DFT results

Crystal & Space group & System & Functional & Remark & Result \\
\hline
monoclinic HfO2 & - & N at the O position paired with a vacancy on the O sublattice, charge 0, spin 1/2, on the O site with 4 Hf at a mean 2.20 Å and the O site with 3 Hf at a mean 2.08 Å, about C1 symmetry, nucleus: Hf with 5 O at 2.05 to 2.25 Å and 1 N at 2.08 Å, 3.44 Å from the atom with the most spin & DD-PBE0 on HSE06 geometries & hardly checked against measurements for such a metal; the orbital term is left out, and may be large; the isotropic part lacks core polarization & A_iso(¹⁷⁷Hf) 37.5 MHz; ¹⁷⁷Hf anisotropic hyperfine parameter b (A∥ = a + 2b) 7.42 MHz \\
orthorhombic HfSi & Pnma, no. 62 & interstitial Si & RPBE + defect scattering theory & not checked against measurements; only the initial slope, as a whole at.% may add far less; spin-orbit coupling would change it & average residual resistivity per at.% over crystal directions, dilute limit 87.6 μΩ cm per at.% \\